{"formula": "β-RbCuC₂", "case": "start: r²SCAN", "xc": "G₀W₀@r2SCAN", "lowest direct r2SCAN+G0W0 bandgap [eV]": 3.39, "difference between the direct and fundamental band gaps (G0W0 from r2SCAN) [eV]": 0.12}
{"formula": "Mg₄SiP₄", "sg": "P4̄3m", "xc": "hybrid DFT (HSE06)", "computed minimum vertical gap between the valence and conduction bands [eV]": 0.11}
{"formula": "Na₄P₂O₇", "sg": "Cm", "xc": "DFT (r2SCAN)", "computed minimum vertical gap between the valence and conduction bands [eV]": 4.50}
{"formula": "IBr", "sg": "Cmcm", "xc": "hybrid DFT (HSE06)", "computed minimum vertical gap between the valence and conduction bands [eV]": 2.28}
{"formula": "Mn₃O₅", "sg": "P1̄", "xc": "r2SCAN+U", "computed minimum vertical gap between the valence and conduction bands [eV]": 1.43}
{"formula": "Gd2UO3N2", "sg": "R-3m", "xc": "DFT (r2SCAN)", "heat of formation [eV atom⁻¹]": -2.85}
{"formula": "TlFeSe₂", "sg": "C2/m", "xc": "r2SCAN+rVV10", "net magnetization [μB per atom]": 0.00}
{"formula": "α-GaGeTe", "xc": "r2SCAN+rVV10", "density ρ [g cm⁻³]": 5.40, "signed distance to the hull of all other phases (positive above) [meV/atom]": -3, "E_coh [eV atom⁻¹]": 3.48, "experiment": "density = 5.3 g/cm³ (rhombohedral, directly measured, below X-ray density)"}
{"formula": "BaSrCaP2", "sg": "P3m1", "xc": "DFT (r2SCAN)", "high-frequency dielectric constant ε_∞ (r2SCAN)": 6.10}
{"formula": "Pr₂MgIrO₆", "sg": "P2₁/c", "xc": "DFT (r2SCAN)", "bulk modulus K [GPa]": 168}
{"formula": "TiNbMo", "sg": "P3̄m1", "xc": "DFT (r2SCAN)", "heat of formation [eV atom⁻¹]": -0.08}
{"formula": "TiOSe", "sg": "Pmmn", "xc": "r2SCAN+rVV10", "net magnetization [μB per atom]": 0.00}
{"formula": "BaSrFe₂O₅", "sg": "C2", "xc": "r2SCAN+rVV10", "density ρ [g cm⁻³]": 5.12, "E_coh [eV atom⁻¹]": 5.50}
{"formula": "KCuMoS4", "sg": "I-4", "xc": "DFT (r2SCAN)", "net magnetization [μB per atom]": 0.00}
{"formula": "MoCrCo₂B₆", "sg": "Amm2", "xc": "DFT (PBE)", "heat of formation [eV atom⁻¹]": -0.37}
{"formula": "RbFeScF6", "sg": "I-4m2", "case": "element: Fe", "xc": "PBEsol+U+V (U and V by linear response)", "maximum local magnetic moment (PBEsol+U+V) [μB]": 3.43}